DFT results

LuWN3 (C2/c) was studied in HSE06 hybrid DFT, where its calculated energy gap equals 3.17 eV.
Within MACE-MPA-0+D3(BJ) (machine-learned potential), Nb$_{2}$S$_{9}$ (P$\bar{1}$) is found to have an incompressibility of 24 GPa.
Within r2SCAN meta-GGA, Zn substituting for Al (next to 9 Al and 3 Pt) in PtCu3Al3 (R3m) (1 in 12) is found to have a D(E) averaged from about 0.4 eV below to about 0.4 eV above E$_{F}$ of 0.322 states/eV per atom.
Within PBEsol+D3(BJ), $\mathrm{La_{Sr}}$ in LiSrBO$_{3}$ (P2$_{1}$/c) (1 in 4) is found to have a cell spin magnetic moment of 1 Bohr magnetons and a max. atomic spin moment m$_{s}$ of 0.315 Bohr magnetons.